DFT results

[DFT (r2SCAN)] Nb5TiC6 (C2/m), (010) surface, 9.4 Å film: N(E) within ~0.2 eV of EF = 0.373 states/eV per atom
[DFT (r2SCAN)] ordered In₀.₅Ga₀.₅Se (Pmm2), freestanding sheet, 2 ML: CBM depth below vacuum = 4.14 eV
[DFT (PBEsol)] ordered Ba₀.₅Sr₀.₅Mg₂ (F4̄3m), neutral V_Mg center, supercell size: 24 atoms: N(E) within ~0.4 eV of EF = 0.826 states/eV per atom
[MS-B86bl] C1 Cr1 N2 Ti2(010) surface (Immm), thickness t = 8.3 Å: calculated electronic band gap = 0.00 eV